Computed values

crystal; symmetry; system; theory; result
FeMnNi3; Cmcm, orthorhombic; at a pressure of 10 GPa; TM; computed bandgap energy 0.00 eV
HgMg4SSe4; R3m; -; DFT (PBEsol); mh* (harmonic average over directions) 0.286 m0
CaCu2Sn2; I4/mmm; -; DFT (r2SCAN); N(E) within ~0.2 eV of EF 0.310 states/eV per atom
CoZn6Pd; P4/mmm, tetragonal; at a pressure of 15 GPa; DFT (PBEsol); atomic volume 11.9 A^3/atom